| Formula | Symmetry | Case | Functional | Remark | Result |
|---|---|---|---|---|---|
| NaSn5 | P-42_1m | r2SCAN structure | DFT (r2SCAN) | - | resistivity–mean free path product for transport along a, constant-λ approximation 21.2 ×10⁻¹⁶ Ω m²; ρλ along the c axis at constant λ 325 ×10⁻¹⁶ Ω m²; ratio λ/⟨σ⟩ of mean free path to direction-averaged conductivity (constant λ) 30.8 ×10⁻¹⁶ Ω m² |
| SrAlGe | P-6m2 | r2SCAN structure | LAK | the lattice has imaginary phonons at 295 K in one or more functionals | resistivity–mean free path product for transport along a, constant-λ approximation 17.7 ×10⁻¹⁶ Ω m²; ρλ along the c axis at constant λ 27.1 ×10⁻¹⁶ Ω m²; ratio λ/⟨σ⟩ of mean free path to direction-averaged conductivity (constant λ) 20.0 ×10⁻¹⁶ Ω m² |
| BaSn2Zn2 | P4/nmm | r2SCAN structure | r²SCAN + SOC | - | resistivity–mean free path product for transport along a, constant-λ approximation 17.6 ×10⁻¹⁶ Ω m²; ρλ along the c axis at constant λ 136 ×10⁻¹⁶ Ω m²; ratio λ/⟨σ⟩ of mean free path to direction-averaged conductivity (constant λ) 24.8 ×10⁻¹⁶ Ω m² |
| sylvanite (AgAuTe4) | - | r2SCAN structure, axes b < a < c | DFT (PBEsol) | without dispersion, so weakly bound layers or chains may lie too far apart; its Fermi surface is small, so slight doping could change this greatly; it has a gap, or nearly one, in some functional, so may be no metal | ratio λ/⟨σ⟩ of mean free path to direction-averaged conductivity (constant λ) 333 ×10⁻¹⁶ Ω m² |
| Y3ReB7 | Cmcm | r2SCAN structure, axes a < c < b | r²SCAN + SOC | - | resistivity–mean free path product for transport along a, constant-λ approximation 25.4 ×10⁻¹⁶ Ω m²; ρλ along the b axis at constant λ 53.1 ×10⁻¹⁶ Ω m²; ρλ along the c axis at constant λ 51.2 ×10⁻¹⁶ Ω m²; ratio λ/⟨σ⟩ of mean free path to direction-averaged conductivity (constant λ) 38.6 ×10⁻¹⁶ Ω m² |
| GeHfRu | P-62m | r2SCAN structure | hybrid DFT (HSE06) | - | resistivity–mean free path product for transport along a, constant-λ approximation 69.3 ×10⁻¹⁶ Ω m²; ρλ along the c axis at constant λ 7.03 ×10⁻¹⁶ Ω m²; ratio λ/⟨σ⟩ of mean free path to direction-averaged conductivity (constant λ) 17.5 ×10⁻¹⁶ Ω m² |
| AlCTi2 MAX phase | - | r2SCAN structure | hybrid DFT (HSE06) | - | resistivity–mean free path product for transport along a, constant-λ approximation 12.5 ×10⁻¹⁶ Ω m²; ρλ along the c axis at constant λ 54.5 ×10⁻¹⁶ Ω m²; ratio λ/⟨σ⟩ of mean free path to direction-averaged conductivity (constant λ) 16.8 ×10⁻¹⁶ Ω m² |
| PRhZr | Pnma | r2SCAN structure, axes b < a < c | hybrid DFT (HSE06) | its Fermi surface is small, so slight doping could change this greatly; this method found a gap on its coarse mesh, which may be false | resistivity–mean free path product for transport along a, constant-λ approximation 278 ×10⁻¹⁶ Ω m²; ρλ along the b axis at constant λ 232 ×10⁻¹⁶ Ω m²; ρλ along the c axis at constant λ 248 ×10⁻¹⁶ Ω m²; ratio λ/⟨σ⟩ of mean free path to direction-averaged conductivity (constant λ) 251 ×10⁻¹⁶ Ω m² |